Simulation summary

SnTl$_2$ClF$_5$ (space group I4mm, #107) by r2SCAN+rVV10 => first-neighbor distance r(Sn–F) 1.96 angstrom, first-neighbor distance r(Sn–Cl) 2.40 angstrom, first-neighbor distance r(Tl–F) 3.06 angstrom